compound	space group	case	method	result
BeCl₂ (beryllium chloride)	No. 164	free-standing 2D crystal, 4-layer	HSE06@PBE	calculated energy gap 7.22 eV
1T-palladium ditelluride	-	(101̄0) facet, 7.1 Å thin film	SevenNet-0 (machine-learned potential)	surface energy per unit area 0.13 J m-2